Calculated properties

DFT (PBEsol) gives the (010) surface of In5P2AsSb2 (Cm) (4.4 Å film) an ionisation energy of 5.08 eV.
DFT-LDA predicts that a neutral vacancy on the Se sublattice (V_Se) (site 2 of 2) in γ-InSe (Se-rich limit, 28-atom supercell) has an energy of formation of 2.27 eV.
PBE+D3(BJ) gives SeTeW (P-3m1, trigonal) an E_f of -0.28 eV per atom.
DFT (PBE) gives the (0001) surface of β-Sn3N4 (P63/m) (8.7 Å film) a WF of 5.72 eV.